Simulation summary

PBEsol on rescaled r2SCAN geometries gives a freestanding 0.62-nm-thick (110)-oriented thin film of OsSi (Pm-3m) (3-atomic-layer-thick film) (remark: this method missed its lab check on elements' work functions) an electron work function of 5.11 eV. r2SCAN-D4/SMD//B3LYP-D4 gives hydrolytic cleavage of the silicon–oxygen bond of the SiO2 model compound Si(OSiH3)(OH)2-OH facilitated by aqueous H3PO4 (3 additional explicit waters, etchant concentration 1 mol/L, associative mechanism, alternative to the lowest-energy path located) (remark: this method missed its lab check; the vibrations don't confirm a saddle) a Gibbs free energy barrier at 25 °C (largest rise from the reactants or any preceding minimum) of 71.5 kJ/mol. rev-vdW-DF2 predicts that the HCN/CoAl(110) adsorption system (Al/Co-terminated, 14.3 Al/nm² preadsorbed) (surface cell area 0.91 nm²) has a d_min(C–Al), adsorbate C to surface Al of 1.97 angstrom, a d_min(N–Al), adsorbate N to surface Al of 1.91 angstrom, a r(C–H) within the adsorbate of 1.10 angstrom and a r(C–N) within the adsorbate of 1.44 angstrom. binary-encounter-Bethe (BEB) theory on Hartree-Fock orbitals with an ωB97M-V threshold predicts that gaseous In(PH3) (name: (phosphine)indium) (remark: this method missed its lab check) has a maximum of the total ionization cross section σ_ion(E) for electron collisions of 10.5 Å². spin-polarized r2SCAN+rVV10 on geometries relaxed without spin gives ferroelectric orthorhombic (Pca2_1) Hf0.5Zr0.5O2(001) sandwiched between RuAl(110) electrodes under short-circuit conditions (8 cation planes thick, ordered alloy, CsCl-type RuAl strained to fit the film, abrupt single-domain model, polarization counted from cubic fluorite, with 1/2 O removed and 1/2 N added for each outermost cation at its top interface, polarized away from the top interface) (remark: not checked against measurements; includes any change in the interface's reconstruction) an energy change from the stoichiometric interface (relative to O2 and N2 at 0 K, uncorrected) of 2.49 eV per O replaced. r2SCAN meta-GGA gives Os impurity in AuAl2 (Fm-3m) (element-rich limits at μi = μi(pure element) or where a vacancy formation energy reaches zero, other compounds neglected) (remark: this method missed its lab check) an activation energy for Al-vacancy-mediated diffusion at equilibrium under Au-rich conditions, referenced to the most stable site of 3.89 eV and an equilibrium Ea for Al-vacancy-assisted diffusion from the ground-state site, Al-rich of 6.79 eV. rev-vdW-DF2 gives Hf(CH3)* dissociation to Hf(CH2)* + H* over Si-terminated HfSi(210) (lattice constants b < c < a) (remark: this method puts whole depositions too far uphill) an energy of reaction with all species adsorbed separately of 0.52 eV. PBE0-D3(BJ)//ωB97X-D3(BJ) gives the gas-phase dissociation CoCp(C4H6) → Co(C4H6) + Cp (ligand: butadiene) (remark: not checked against measurements; the double hybrid and the other functionals disagree; a ground state's spin is unsure) a bond dissociation energy (BDE) at 0 K of 3.67 eV. r2SCAN+rVV10 predicts that the band of the Al-O stretch of OH bonded to Al (mixed with the bend of OH bonded to Al; 3 modes per cell) at the reacting site before the step O-H* + Hf(NMe2)4 → O-Hf(NMe2)3* + HNMe2 on AlN(10-10) surface with each top-layer Al capped by one OH and each top-layer N by one H (cell area 0.9 nm²) has a mean harmonic wavenumber weighted by IR intensity of 786 1/cm and a harmonic frequency with H replaced by D of 793 1/cm. optB88-vdW//rev-vdW-DF2 gives the reaction Ni(dmap)2* → Ni(CH3N(CH3)CH2C(CH3)O)(dmap)* + H* on Al-terminated Ni2Al3(10-11) (dmap: 1-dimethylamino-2-propoxide) (remark: this method puts whole depositions too far uphill; a bond is so stretched that an adsorbate may be little more than its pieces) an energy of reaction with all species adsorbed separately of 0.17 eV. r2SCAN ΔSCF on r2SCAN+rVV10 geometries gives a surface Si atom (bonded to 3 O and F, and to N of the adsorbate; 0.9 Å below the adsorbate-free surface's top heavy atom) beside intact adsorbed Mo(NtBu)2(NMe2)2 on amorphous SiO2 with 4.1 F per nm² (coverage 0.69 per nm²) (remark: its lab check passed, but had no case like this; one small patch, and a learned potential made the glass; the surface is metastable, as it has a lower form) a binding energy Eb of the silicon 2p3/2 level with respect to the vacuum level of the surface without adsorbates (calibrated to one measured line) of 109.20 eV, a Si 2p3/2 chemical shift referenced to the substrate's own Si 2p3/2 line of -0.31 eV, an initial-state contribution to the Si 2p3/2 core-level shift relative to the substrate peak of 0.08 eV and a Si 2p3/2 final-state shift vs. the substrate line of -0.39 eV. r2SCAN with HSE06 band edges gives aluminum-site potassium (KAl) in InAl3As4 (P-43m) (ordered alloy, under the most favorable growth conditions for the defect, Δμ_K = -1.18 eV and Δμ_Al = -1.1 eV relative to the elemental phases) (remark: not converged with the cell's size; not checked against measurements) an E_f(q = -2, EF = E_VBM) of 5.50 eV. harmonic transition-state theory on RPBE//rev-vdW-DF2 gives SiH3Cl* → SiH3* + Cl* on W-precovered, Si-terminated tetragonal WSi2(112) (18.5 W/nm²) (surface cell area 1.24 nm²) (remark: an adsorbed state may be short-lived; the layer is metastable; no saddle, as the path falls straight to the products; may be too fast, as any rise to the separated fragments isn't counted; a reactant or product has no intact minimum) a log10 kb (s⁻¹ per site, unit coverages) at 300 °C of -1.0. r2SCAN meta-GGA gives a Ga atom (bonded to 4 O; 3.39 Å from the defect) at interstitial H (charge +1; as a hydroxyl; nearest metals Zn at 2.4 Å, Zn at 2.6 Å, Ga at 2.6 Å, In at 2.8 Å and Ga at 2.8 Å) in amorphous In-Ga-Zn-O (In:Ga:Zn = 1:1:2) (remark: not checked against measurements; a learned potential made the glass; without the cell's charged background, about 0.2 eV higher per unit of positive charge; with the core hole its sign may differ) an initial-state Ga 1s core-level binding energy shift relative to the Ga average in the defect-free film of 0.38 eV and a Ga 1s BE shift (initial state only, same atom, defective minus pristine) of 0.09 eV. r2SCAN on r2SCAN+rVV10 geometries predicts that a C atom (in C3NiO3; bonded to O and Ni; one of 3 alike) of the adsorbed product of the step Ni(CO)4 → Ni(CO)3* + CO on β-Si3N4(0001) with 6.0 NH2 and 6.0 NH per nm² (coverage 0.67 per nm²) (remark: the product may have lower forms) has a Bader charge on C in the ground state of 0.95 e and a range of initial-state C 1s core-level shifts among like atoms (max − min) of 0.14 eV. HSE06 hybrid DFT predicts that germanium-site iron (FeGe) in rutile GeO2 (P42/mnm) (charge -1, spin 5/2, about D2h symmetry, nucleus: Ge with 6 O at 1.83 to 1.92 Å, 3.44 Å from the atom with the most spin, mean of 4 alike) (remark: the isotropic part lacks core polarization) has an isotropic hyperfine coupling A_iso of the ⁷³Ge nucleus of -0.60 MHz and a b(⁷³Ge) (hyperfine tensor with A∥ = a + 2b) of -0.10 MHz.